First-principles data

Co_Al in orthorhombic K₂H₂AlOF₅ (Cmcm) (1/4 substitution) was studied in r2SCAN meta-GGA, where its net spin magnetization integrated over the cell equals 4 μ_B and its max. atomic spin moment m_s equals 3.166 μ_B.
Sn_Ta in orthorhombic tantala (Ta₂O₅) (Pmmn) (12.5% Sn substitution) was studied in DD-RSH-CAM (remark: doubtful), where its net spin magnetization integrated over the cell equals 1 μ_B.
In_Cd in hexagonal CdBaOSe (P6₃mc) (1/8 substitution) was studied in HSE06 hybrid DFT (remark: doubtful), where its net spin magnetization integrated over the cell equals 0.000 μ_B and its max. atomic spin moment m_s equals 0.000 μ_B.
Ta_Nb (site 2 of 2) in trigonal MoNb₂Se₄Te₂ (P3m1) (25% Ta substitution) was studied in r2SCAN+rVV10 (remark: doubtful: a missing or small moment may come from starting with too little spin, or none), where its net spin magnetization integrated over the cell equals 0.002 μ_B and its max. atomic spin moment m_s equals 0.001 μ_B.
Within r2SCAN meta-GGA, Al_Si (site 2 of 2) in tetragonal LuSi₂NbO₈ (I-4) (1/8 substitution) is found to have a net spin magnetization integrated over the cell of 1 μ_B and a max. atomic spin moment m_s of 0.080 μ_B.
Within r2SCAN+D3(BJ), P_O in orthorhombic KO₂Cl (Cmcm) (12.5% P substitution) is found to have a net spin magnetization integrated over the cell of 1 μ_B and a max. atomic spin moment m_s of 0.314 μ_B.
Within optPBE-vdW, Fe_S in monoclinic sulphur trioxide (SO₃) (P2₁/c) (1/8 substitution) is found to have a net spin magnetization integrated over the cell of 2 μ_B and a max. atomic spin moment m_s of 1.160 μ_B.
Within DFT (PBEsol), Cd_Li (7-fold site) in trigonal CeLi₃Sb₂ (P-3m1) (1/27 substitution) (remark: doubtful: the moment doesn't fit the electron count, so bands are partly filled on this k-mesh) is found to have a net spin magnetization integrated over the cell of 8.665 μ_B and a max. atomic spin moment m_s of 0.912 μ_B.